DFT results

| Compound | Space group | System | Functional | Remark | Result |
|---|---|---|---|---|---|
| hydroxylated monoclinic ZrO2(-111), with 4.5 bridging OH per nm² | - | reaction RuCp2 → Ru(C5H5)* + C5H5* (RuCp2 = bis(cyclopentadienyl)ruthenium), 1.33 nm² cell | rev-vdW-DF2//r²SCAN+rVV10 | r2SCAN+rVV10 missed its lab check on barriers; the saddle may be that of another motion | activation barrier (from the adsorbed state) 2.27 eV; transition-state energy (relative to the separated reactants) 1.56 eV |
| gas-phase reaction SiCl3(CH2CH2CH3) + B(OH)(OSiH3)2 → SiCl2(CH2CH2CH3)(OB(OSiH3)2) + HCl | - | second reactant: a molecular model of boron's hydroxyl; surface modeled: silica | transition-state theory with Eckart tunneling on ωB97M-V//ωB97X-D3(BJ) | not checked against measurements; part of the path wasn't followed, so the barrier may be higher | log10 of the reaction probability per collision (100 °C, high-pressure limit) -19.9; log10 of the reaction probability per collision (200 °C, high-pressure limit) -17.1; log10 of the reaction probability per collision (300 °C, high-pressure limit) -15.4; log10 of the reaction probability per collision (400 °C, high-pressure limit) -14.1 |
| amorphous InGaZnO$_{4}$ surface at a coverage of 6.9 OH per nm² | - | - | PBEsol ΔSCF on r²SCAN+rVV10 geometries | its lab check passed, but had no case like this; one small patch, and a learned potential made the glass; the surface is metastable, as it has a lower form | core-level O 1s binding energy (interior line, about 5 Å deep, from the vacuum level, calibrated to one measured line) 534.64 eV |
| a-In–Ga–Zn–O with cation ratio In:Ga:Zn = 2:3:1 | - | O atom (bonded to 1 In, 1 Ga and 2 Zn; 2.56 Å from the defect) at an O vacancy (charge 0; the missing O was bonded to 1 In and 2 Ga; nearest metals Ga at 1.4 Å, Ga at 1.7 Å, In at 2.3 Å, Ga at 3.5 Å and Zn at 3.6 Å) | r²SCAN | not checked against measurements; a learned potential made the glass; with the core hole its sign may differ | initial-state O 1s binding-energy shift (relative to its element's mean in the defect-free film) 0.41 eV; initial-state O 1s binding-energy shift (relative to the same atom without the defect) 0.27 eV |
| MoP | P$\bar{6}$m2, #187 | free-standing 1.13 nm thick (11-20) film, 7 ML thick | r²SCAN | magnetic here, unlike the bulk, perhaps spuriously; functionals differ widely on its moments | density of states at the Fermi level 0.407 states/(eV atom) |
| a-In-Zn-O (cation ratio In:Zn = 1:1) | - | O atom (of those within 4 Å) whose 1s level changes most at an O vacancy (charge +2) | LAK with a full core hole on r²SCAN geometries | such values missed their lab check; a learned potential made the glass; some sites aren't minima in HSE06; some sites include a lasting rearrangement of the glass | onset of the O K-edge absorption (where the cross-section reaches 0.25 Mb, with 1 eV broadening, calibrated to ZnO's measured peak, mean over 16 sites) 531.32 eV; onset of the O K-edge absorption (where the cross-section reaches 0.25 Mb, with 1 eV broadening, calibrated to ZnO's measured peak, lowest of 16 sites) 530.72 eV; onset of the O K-edge absorption (where the cross-section reaches 0.25 Mb, with 1 eV broadening, calibrated to ZnO's measured peak, highest of 16 sites) 531.91 eV; scatter (1σ) of the onset of the O K-edge absorption (over 16 sites) 0.33 eV; onset of the O K-edge absorption (where the cross-section reaches 0.25 Mb, with 1 eV broadening, calibrated to ZnO's measured peak, mean over the 6 sites where it's bonded to 2 In and 2 Zn) 531.43 eV; onset of the O K-edge absorption (where the cross-section reaches 0.25 Mb, with 1 eV broadening, calibrated to ZnO's measured peak, mean over the 4 sites where it's bonded to 3 In and 1 Zn) 531.42 eV |
| [Cu(C$_{3}$H$_{4}$N$_{2}$)(H$_{2}$O)$_{4}$]2+ cation in aqueous media | - | square pyramidal, doublet, ligand bound by 1 ring N, protonated at ring N; ligand, in any protonation state: imidazole | B3LYP-D4/C-PCM with no outer waters | - | bond length from Cu to the ligand's ring N 1.955 Å; shortest bond length from Cu to water 2.023 Å; longest bond length from Cu to water 2.239 Å |
| gaseous GeCl(NH2)3⁻ | - | doublet, anion of: triaminochlorogermane | ωB97X-D3(BJ) | - | zero-point energy 2.133 eV |
| TiAs | P63/mmc | r2SCAN structure | r²SCAN + Boltzmann transport with a constant mean free path | this method missed its lab check; the bands' parts of the mean Hall coefficient nearly cancel, so unequal scattering could change even its sign | apparent carrier density from the size of the mean Hall coefficient at 295 K 3.01 ×10²² cm⁻³; Hall mobility at 295 K per nm of mean free path 0.875 cm²/(V s) |
| β-Ga2O3 | C2/m | Na on Ga's site, charge -1, spin 1/2, on the Ga site with 6 O at a mean 2.00 Å, about C1 symmetry, nucleus: Ga with 4 O at 1.81 to 1.90 Å, 1.9 Å from the atom with the most spin | HSE06 | - | quadrupole coupling eQVzz/h of ⁶⁹Ga 26.4 MHz; field-gradient asymmetry η 0.43; net spin on the atom (in its Voronoi cell) -0.005 electrons; net s spin on the atom (in its PAW sphere) -0.005 electrons; net p spin on the atom (in its PAW sphere) -0.010 electrons; net d spin on the atom (in its PAW sphere) 0.006 electrons |
| Zr adatom on free-standing 1L 1H-MoS$_{2}$ with one top-face S atom exchanged for O | - | - | RPBE on r²SCAN+rVV10 geometries | the same calculation in r2SCAN+rVV10 missed its lab check | energy relative to the free atom (at the transition state for passing through) -0.36 eV; energy relative to an adatom on the pristine sheet (at the transition state for passing through) 2.16 eV |
| a-Al$_{2}$O$_{3}$ with a surface OH coverage of 7.2 per nm² | - | reaction [C6H4N3]* + MoO2Cl2 → Cl* + [C6H4N3]MoO2Cl at a full inhibitor layer of benzotriazole (bound by benzotriazole + OH* → C6H4N3* + H2O; 3.6 per nm²), 1.11 nm² supercell, gas pressure 10 Pa | transition-state theory on rev-vdW-DF2//r²SCAN+rVV10 | not checked against measurements; from a constrained structure, not a true saddle; one patch of a glass that a learned potential made; the slab has a lower form; the top may be a constrained point on the way into the layer; with estimated vibrations | log10 of the rate constant of the reaction from the adsorbed state in s⁻¹ (400 °C) -4.4 |